Computed values

Co2P (I4/mmm) by HSE (remark: doubtful) => density of states within about 0.4 eV of the Fermi energy 0.281 states/eV per atom